Calculated properties

Within ωB97X-D3(BJ), the gas-phase reaction PtF₆ + H₂O₂ → Pt(OOH)F₅ + HF is found to have a d(Pt-F) for the reacting bond of reactant 1 of 1.82 Å, a BO_Mayer(Pt–F) of the reacting bond in reactant 1 of 0.93, a Pt partial charge in the first reactant (Hirshfeld scheme) of 1.05 e, a d(H–O) of the reacting bond in the second reactant of 0.97 Å and a Mayer bond order of the second reactant's reacting hydrogen–oxygen bond of 0.98.